| compound | space group | functional | remark | top zone-centre optical mode [cm-1] |
|---|---|---|---|---|
| Sr$_{5}$As$_{3}$H | P6$_{3}$/mcm, hexagonal | r2SCAN+rVV10 | without LO-TO splitting | 636 |
| La$_{2}$YRhO$_{6}$ | P2$_{1}$/c, monoclinic | DFT (r2SCAN) | without LO-TO splitting | 649 |
| Ru-1212 (Sr$_{2}$GdCu$_{2}$RuO$_{8}$) | P4/mbm, tetragonal | DFT (r2SCAN) | without LO-TO splitting | 732 |
| Ba$_{2}$Hf$_{7}$O$_{16}$ | R-3, rhombohedral | DFT (r2SCAN) | without LO-TO splitting | 772 |
| Gd$_{3}$SbO$_{3}$ | C2/m, monoclinic | DFT (r2SCAN) | without LO-TO splitting | 521 |
| Na$_{4}$HgAs$_{2}$ | R-3m, rhombohedral | r2SCAN+rVV10 | without LO-TO splitting | 235 |
| LaRhAs | I4$_{1}$md, tetragonal | DFT (r2SCAN) | without LO-TO splitting | 242 |
| BaSrZnP2 | Cmc21 | r2SCAN+rVV10 | without LO-TO splitting | 280 |